gas-phase reaction GaH2(SH) → GaH2 + SH; PBE0-D3(BJ); Ga-S distance to the leaving ligand in the reactant 2.190 Å; total Wiberg-Mayer bond order to the leaving ligand 1.18; relaxed force constant of the bond that breaks 215 N/m; Bader charge on the leaving ligand in the reactant -0.47 e; electronic dissociation energy to unrelaxed fragments 380 kJ/mol